Simulation summary

Q: What does r2SCAN give for melt-quenched amorphous Si$_{0.5}$La$_{0.39}$Zr$_{0.11}$O$_{1.313}$N$_{0.328}$ (remark: a learned potential made the glass)?
A: The total dielectric constant (electronic + ionic) is 15.5.

Task: estimate the r2SCAN+rVV10 result for amorphous Ti51Bi36La13 oxide (remark: a learned potential made the glass).
Answer: mass density ρ$_m$ 6.385 g cm⁻³, tensile modulus 88.1 GPa, average cation coordination number 5.85, average bond length 2.178 Å and energy of formation -2.76 eV atom⁻¹

Task: estimate the r2SCAN result for melt-quenched amorphous 49.1La$_2$O$_3$·32.7Nb$_2$O$_5$·18.2TiO$_2$ (remark: a learned potential made the glass).
Answer: total dielectric constant (electronic + ionic) 23.7

Task: estimate the r2SCAN+rVV10 result for amorphous Ga28As22In5Se45 (remark: a learned potential made the glass).
Answer: mass density ρ$_m$ 4.886 g cm⁻³, tensile modulus 36.3 GPa, average CN 3.21, average bond length 2.486 Å and energy of formation -0.417 eV atom⁻¹